* MnVO3-II: r2SCAN+U largest altermagnetic splitting 0.07 eV, mean altermagnetic splitting 0.012 eV, lead of the best altermagnetic order over the best other 1.9 meV per magnetic atom
* MnSeO3 in Pnma: r2SCAN+rVV10 largest altermagnetic splitting 0.05 eV, mean altermagnetic splitting 0.010 eV, lead of the best altermagnetic order over the best other 5.1 meV per magnetic atom
* NiMn(SeO3)2 in P2_1/c: r2SCAN+U largest altermagnetic splitting 0.17 eV, mean altermagnetic splitting 0.046 eV, lead of the best altermagnetic order over the best other 3.3 meV per magnetic atom
* iron vanadate in I4_1md: r2SCAN+rVV10 largest altermagnetic splitting 0.80 eV, mean altermagnetic splitting 0.174 eV, lead of the best altermagnetic order over the best other 36.5 meV per magnetic atom
* Ni2(PO4)F in I4_1/amd: r2SCAN+U largest altermagnetic splitting 0.37 eV, mean altermagnetic splitting 0.089 eV, lead of the best altermagnetic order over the best other 2.9 meV per magnetic atom
* barium monoferrite in P6_322: r2SCAN largest altermagnetic splitting 0.04 eV, lead of the best altermagnetic order over the best other 99.8 meV per magnetic atom
* cobalt carbonate in R-3c: r2SCAN+rVV10 largest altermagnetic splitting 0.13 eV, lead of the best altermagnetic order over the best other 4.6 meV per magnetic atom
* Li2MnTeSe in I2_12_12_1: r2SCAN largest altermagnetic splitting 0.47 eV, mean altermagnetic splitting 0.069 eV, lead of the best altermagnetic order over the best other 17.8 meV per magnetic atom
* Ba4Cu2InVO10 in Fmm2: r2SCAN largest altermagnetic splitting 0.14 eV, mean altermagnetic splitting 0.022 eV, lead of the best altermagnetic order over the best other 14.1 meV per magnetic atom
* KMoF4 in C2/m: r2SCAN largest altermagnetic splitting 0.02 eV, mean altermagnetic splitting 0.004 eV, lead of the best altermagnetic order over the best other 0.0 meV per magnetic atom
* MgMn2Cl6 in P4_2/mnm: r2SCAN+U largest altermagnetic splitting 0.58 eV, lead of the best altermagnetic order over the best other 0.9 meV per magnetic atom
* LiNbO3-type FeInO3 in R3c: r2SCAN+U largest altermagnetic splitting 0.32 eV, mean altermagnetic splitting 0.031 eV, lead of the best altermagnetic order over the best other 48.0 meV per magnetic atom